Compound & Symmetry & Theory & Remark & Result \\
\hline
Co3Al2Si3O12 & Ia-3d & derived from the RPA on the spins' coupling (on r2SCAN+U's orbitals) & too small to rank the orders & lead of the best antiparallel order over parallel spins by the RPA 1 meV per magnetic atom \\
tetragonal SnMg2SiN4 & I-42m & r2SCAN+rVV10 & - & volume 12.0 Å³ per atom \\